Calculated properties

tetragonal BaB2S4 [I422, no. 97]
functional: r²SCAN+rVV10
density: 3.22 g/cm³
energy above competing phases: 33 meV/atom
cohesive energy: 5.01 eV/atom

hexagonal KAgSe [P63/mmc, no. 194]
functional: r²SCAN+rVV10
density: 4.73 g/cm³
energy above competing phases: -20 meV/atom
cohesive energy: 3.07 eV/atom
measured: KAgSe (PbFCl type, P4/nmm): density = 4.84 g/cm³ (X-ray density, X-ray diffraction)

tetragonal LiSrSCl [P4/mmm, no. 123]
functional: r2SCAN meta-GGA
density: 2.75 g/cm³
cohesive energy: 4.06 eV/atom

TiMoP [P-62m]
functional: r2SCAN meta-GGA
density: 6.78 g/cm³
energy above competing phases: -115 meV/atom
cohesive energy: 5.55 eV/atom
states at Fermi level: 0.35 per eV per atom

cubic KMgSb [F-43m, no. 216]
functional: r2SCAN meta-GGA
density: 3.05 g/cm³
energy above competing phases: 320 meV/atom
cohesive energy: 2.13 eV/atom

cubic Hg3PbBi4 [Im-3m, no. 229]
functional: GGA-PBE
density: 11.67 g/cm³
energy above competing phases: 122 meV/atom
cohesive energy: 1.57 eV/atom
states at Fermi level: 0.61 per eV per atom

tetragonal Sc2Pt2Sn [P4/mbm, no. 127]
functional: r²SCAN+rVV10
density: 10.58 g/cm³
cohesive energy: 5.99 eV/atom
states at Fermi level: 0.509 per eV per atom

LiAlPo2 [P-4m2]
functional: r²SCAN+rVV10
density: 5.84 g/cm³
energy above competing phases: 25 meV/atom
cohesive energy: 3.09 eV/atom

NaAlSe2 [I-42d]
functional: r2SCAN meta-GGA
density: 3.30 g/cm³
cohesive energy: 3.66 eV/atom

hexagonal ThAg2 [P6/mmm, no. 191]
functional: GGA-PBEsol
density: 11.27 g/cm³
states at Fermi level: 0.49 per eV per atom

hexagonal Li2PtP [P-6m2, no. 187]
functional: r2SCAN meta-GGA
density: 6.76 g/cm³
energy above competing phases: 14 meV/atom
states at Fermi level: 0.28 per eV per atom

orthorhombic BaH2SI2 [Pnma, no. 62]
functional: r²SCAN+rVV10
density: 4.22 g/cm³
energy above competing phases: -9 meV/atom
cohesive energy: 3.29 eV/atom

rhombohedral Lu2(BO3)F3 [R32, no. 155]
functional: r2SCAN meta-GGA
density: 6.68 g/cm³
energy above competing phases: 47 meV/atom
cohesive energy: 6.65 eV/atom

tetragonal Lu2TcAg [P4/mmm, no. 123]
functional: r2SCAN meta-GGA
density: 11.31 g/cm³
energy above competing phases: 26 meV/atom
cohesive energy: 4.69 eV/atom
states at Fermi level: 0.65 per eV per atom

monoclinic ordered Tl4BSe3Br0.5Cl0.5 [Cm, no. 8]
functional: r2SCAN meta-GGA
density: 6.84 g/cm³

monoclinic ScTaO4 [C2/m, no. 12]
functional: r2SCAN meta-GGA
density: 5.87 g/cm³
energy above competing phases: 29 meV/atom
cohesive energy: 7.34 eV/atom

monoclinic YCCl [C2/m, no. 12]
functional: GGA-PBE
density: 3.42 g/cm³
energy above competing phases: 26 meV/atom
cohesive energy: 5.78 eV/atom
states at Fermi level: 0.26 per eV per atom

cubic TiAu2Cd [Fm-3m, no. 225]
functional: r2SCAN meta-GGA
density: 13.04 g/cm³
cohesive energy: 3.47 eV/atom
states at Fermi level: 0.549 per eV per atom

Li2CaSiO4 [I-42m]
functional: r2SCAN meta-GGA
density: 2.97 g/cm³
energy above competing phases: -19 meV/atom
cohesive energy: 5.57 eV/atom

orthorhombic Ra2Pd2Ag [Immm, no. 71]
functional: r²SCAN+rVV10
density: 9.24 g/cm³
energy above competing phases: 21 meV/atom
cohesive energy: 3.47 eV/atom
states at Fermi level: 0.38 per eV per atom

orthorhombic Au2SO4 [Ccce, no. 68]
functional: r²SCAN+D4
density: 7.47 g/cm³
energy above competing phases: 138 meV/atom

Li2PbSn2 [I4/mmm]
functional: r²SCAN+rVV10
density: 6.78 g/cm³
energy above competing phases: 100 meV/atom
cohesive energy: 2.83 eV/atom
states at Fermi level: 0.39 per eV per atom

hexagonal Zr5BeSn3 [P63/mcm, no. 193]
functional: r2SCAN meta-GGA
density: 7.28 g/cm³
energy above competing phases: -28 meV/atom
cohesive energy: 5.29 eV/atom
states at Fermi level: 0.70 per eV per atom

monoclinic SrVO2(PO4) [P21/c, no. 14]
functional: r2SCAN meta-GGA
density: 3.86 g/cm³
energy above competing phases: -12 meV/atom
cohesive energy: 5.81 eV/atom

NaBP2O7 [P2/c]
functional: r²SCAN+rVV10
density: 2.33 g/cm³
energy above competing phases: 40 meV/atom
cohesive energy: 5.58 eV/atom

monoclinic K2S2O5 [P21/m, no. 11]
functional: r²SCAN+rVV10
density: 2.43 g/cm³
energy above competing phases: 113 meV/atom
cohesive energy: 4.20 eV/atom
measured: density = 2.3 g/cm³ (298 K)

tetragonal SrPbBr2F2 [P4mm, no. 99]
functional: r2SCAN meta-GGA
density: 6.14 g/cm³
energy above competing phases: 30 meV/atom
cohesive energy: 4.13 eV/atom

Na3TlSe [P4/nmm], no spin
functional: r²SCAN+rVV10
density: 4.44 g/cm³
cohesive energy: 2.43 eV/atom
states at Fermi level: 0.312 per eV per atom

rhombohedral NaTaN2 [R-3m, no. 166]
functional: r²SCAN+rVV10
density: 8.18 g/cm³
energy above competing phases: -174 meV/atom
cohesive energy: 5.93 eV/atom

Li2CaMg3 [P6/mmm]
functional: r2SCAN meta-GGA
density: 1.38 g/cm³
energy above competing phases: 66 meV/atom
cohesive energy: 1.75 eV/atom
states at Fermi level: 0.57 per eV per atom

monoclinic Ca4Si9O19F6 [P2, no. 3]
functional: r2SCAN meta-GGA
density: 2.69 g/cm³
energy above competing phases: 44 meV/atom
cohesive energy: 6.19 eV/atom

tetragonal ordered VGa0.5Al2.5 [P4/mmm, no. 123]
functional: r2SCAN meta-GGA
density: 4.41 g/cm³
energy above competing phases: -4 meV/atom
cohesive energy: 4.09 eV/atom
states at Fermi level: 0.15 per eV per atom